Calculated properties

| crystal | space group | system | theory | formation energy [eV per atom] |
|---|---|---|---|---|
| BaAcScHfO6 | I-4 | - | r²SCAN | -3.72 |
| W2ReB2 | P4/mbm | no spin | r²SCAN | -0.25 |